DFT results

Gd₂In intermetallic in P6₃/mmc by PBEsol → heat of formation -0.43 eV/atom
Ti4Al2CN in P-3m1 by PBE → heat of formation -0.97 eV/atom
Mg6ZnO7 in C2/m by r2SCAN+D3(BJ) (remark: doubtful: it includes the strain energy of another functional's geometry) → heat of formation -2.89 eV/atom
LiAlHf₂O₆ (lithium aluminum hafnium oxide) in Pmm2 by PBE → heat of formation -2.84 eV/atom
GaTaCGe in P3m1 by PBE → heat of formation 0.27 eV/atom
PdPt₂Te₃ (palladium platinum telluride) in Cmc2₁ by PET-MAD-S 1.6 (machine-learned potential) → heat of formation -0.26 eV/atom
Li₂CdSnPb₂ intermetallic in R3m by r2SCAN (remark: doubtful: it includes the strain energy of another functional's geometry) → heat of formation -0.16 eV/atom
WMoO5 in I4mm by LAK (remark: doubtful: it includes the strain energy of another functional's geometry) → heat of formation -2.06 eV/atom